First-principles data

| Crystal | Space group | Case | Method | Remark | Result |
|---|---|---|---|---|---|
| wurtzite AlN | P63mc | B on Al's site next to Zr on Al's site, charge 0, spin 1/2, about C1 symmetry, nucleus: Al with 4 N at 1.85 to 1.90 Å, 3.25 Å from the atom with the most spin | HSE06 | - | quadrupole coupling constant C$_{Q}$(²⁷Al) 2.07 MHz; nuclear quadrupole coupling asymmetry η 0.68; local spin population from Voronoi analysis 0.009 electrons; spin-up minus spin-down s occupation in the atom's PAW sphere 0.003 electrons; integrated p spin density inside the atomic PAW sphere 0.004 electrons |
| α-Al$_{2}$O$_{3}$ | R$\bar{3}$c, rhombohedral | Si replacing Al paired with Si replacing Al ($\mathrm{Si_{Al}}$–$\mathrm{Si_{Al}}$), charge -1, spin 1/2, about C3 symmetry, nucleus: Al with 6 O at 1.89 to 1.97 Å, 2.85 Å from the atom with the most spin | PBEsol on HSE06 geometries | this charge is never the stable one | quadrupole coupling constant C$_{Q}$(²⁷Al) 0.93 MHz; local spin population from Voronoi analysis 0.048 electrons |